DFT results

## La3PdAl3Si2 in P31m, #157, tin dopant on a silicon site, substitution level 1/12
r2SCAN results
unit cell dimension a: 7.256 Å
unit cell dimension c: 4.455 Å
average distance from the dopant site to its 9 nearest neighbors: 3.130 Å
volume change per atom: 1.057 %

## HfPdZn2 in F-43m, (110) surface, 8.9 Å film
r2SCAN results
work function: 4.36 eV

## Ca2IrNi4Sb3 in C222, #21, iron dopant on a nickel site (site 3 of 3), substitution level 1/12
HISS results
DOS near E_F (about ±0.4 eV): 0.356 states/eV per atom
spin polarization near E_F: -4.52 %
total magnetic moment per cell: 9.421 μ_B
highest spin moment of any atom: 3.229 μ_B

## MgMnGe in P4/nmm, #129, (100) slab, 5.7-Å-thick slab
LDA results
work function: 4.08 eV

## NaAlP2S6 in Fdd2, #43, neutral sulfur monovacancy (site 2 of 3), pure-element reservoirs, 40-atom supercell
r2SCAN results
defect formation energy: 1.62 eV

## IrAg2Zn8 in Immm, #71, (001) slab, 5.7-Å-thick slab
PBEsol results
DOS near E_F (about ±0.2 eV): 0.333 states/eV per atom

## Sc2InAl2N5 in I4mm, Zr substituting for Sc (site 2 of 2), 1 in 10
HSE06 results
remark: doubtful
total magnetic moment per cell: 0.000 μ_B
highest spin moment of any atom: 0.000 μ_B

## BaIn4Ge2 in P42/mnm, (001) surface, 4.5 Å film
HSE06 results
remark: doubtful
calculated bandgap: 0.21 eV